{"formula": "orthorhombic CoFe3Pa2", "sg": "Pmna, orthorhombic", "xc": "r²SCAN", "width of the hyperbolic range of photon energy [eV]": 0.00, "chroma C*": 1, "lightness L*": 82, "redness a*": 1, "yellowness b*": 0.0, "least plasma energy over polarisations [eV]": 1.86}
{"formula": "Ho8Bi3O8Te", "sg": "P-3m1", "xc": "r²SCAN", "width of the hyperbolic range of photon energy [eV]": 0.76, "chroma C*": 23, "lightness L*": 57, "redness a*": 17, "yellowness b*": 16, "least plasma energy over polarisations [eV]": 0.04}
{"formula": "TbNi4Au", "sg": "F-43m", "xc": "r²SCAN", "width of the hyperbolic range of photon energy [eV]": 0.00, "chroma C*": 8, "lightness L*": 84, "redness a*": -2, "yellowness b*": 7, "least plasma energy over polarisations [eV]": 3.24}
{"formula": "tetragonal Hf3CaS6", "sg": "I41/amd, tetragonal", "xc": "r²SCAN+rVV10", "width of the hyperbolic range of photon energy [eV]": 0.00, "chroma C*": 17, "lightness L*": 45, "redness a*": -1, "yellowness b*": -17, "least plasma energy over polarisations [eV]": 2.52}